| compound | space group | method | density [g/cm³] |
|---|---|---|---|
| YRhPO | P4/nmm | r2SCAN | 6.36 |